## beta-Si₃N₄ [P6₃/m], Pd dopant on a Si site (Pd_Si), charge -1, spin 3/2, about Cs symmetry, nucleus: N with 3 Si at 1.75 Å, 2.94 Å from the atom with the most spin
DFT-HSE06 results
remark: the ground state is unsure
smallest-magnitude principal value of the ¹⁴N hyperfine tensor: 1.24 MHz
intermediate-magnitude principal value of the ¹⁴N hyperfine tensor: 1.33 MHz
principal ¹⁴N hyperfine coupling constant of largest magnitude: 3.62 MHz
core spin-polarisation contribution to the ¹⁴N Fermi contact term: -0.64 MHz

## 2H-AlN, Zn-Be pair (Zn_Al–Be_Al), charge +1, spin 3/2, about Cs symmetry, nucleus: N with 3 Al at 1.89 Å, with the most spin
DFT-HSE06 results
remark: a lower, rearranged state exists; a state with opposed spins is lower; the ground state is unsure
smallest-magnitude principal value of the ¹⁴N hyperfine tensor: -4.21 MHz
intermediate-magnitude principal value of the ¹⁴N hyperfine tensor: -4.48 MHz
principal ¹⁴N hyperfine coupling constant of largest magnitude: 31.2 MHz
core spin-polarisation contribution to the ¹⁴N Fermi contact term: -11.8 MHz

## h-BN [P6₃/mmc], Mg-B pair (Mg_B–B_N), at the measured lattice, charge 0, spin 1/2, about C1 symmetry, nucleus: N with 3 B at 1.42 to 1.47 Å, 2.72 Å from the atom with the most spin
DFT-HSE06 results
smallest-magnitude principal value of the ¹⁴N hyperfine tensor: -0.54 MHz
intermediate-magnitude principal value of the ¹⁴N hyperfine tensor: -1.03 MHz
principal ¹⁴N hyperfine coupling constant of largest magnitude: 4.42 MHz
core spin-polarisation contribution to the ¹⁴N Fermi contact term: -1.73 MHz

## wurtzite GaN, Ga-Cd pair (Gaᵢ–Cd_Ga), charge +1, spin 1/2, about Cs symmetry, nucleus: N with 4 Ga at 1.94 to 1.95 Å, 4.88 Å from the atom with the most spin
DFT-HSE06 results
remark: this charge is never the stable one
smallest-magnitude principal value of the ¹⁴N hyperfine tensor: 3.37 MHz
intermediate-magnitude principal value of the ¹⁴N hyperfine tensor: 3.38 MHz
principal ¹⁴N hyperfine coupling constant of largest magnitude: 4.39 MHz
core spin-polarisation contribution to the ¹⁴N Fermi contact term: -0.27 MHz

## α-Al₂O₃ [R3̄c], N-Ca pair (N_O–Ca_Al), charge -1, spin 1/2, about C1 symmetry, nucleus: N with 3 Al at 1.86 to 1.96 Å and 1 Ca at 2.31 Å, part of the defect and with the most spin
DFT-HSE06 results
smallest-magnitude principal value of the ¹⁴N hyperfine tensor: -18.0 MHz
intermediate-magnitude principal value of the ¹⁴N hyperfine tensor: -18.3 MHz
principal ¹⁴N hyperfine coupling constant of largest magnitude: 100 MHz
core spin-polarisation contribution to the ¹⁴N Fermi contact term: -38.7 MHz